Calculated properties

Calculations on AsP7 [P1] with HSE yield a V/N of 19.7 Å³ per atom.